GGA-PBE gives the (100) surface of RuNiSi4 (space group C2/m) (18.8 Å film) a work function of 4.99 eV.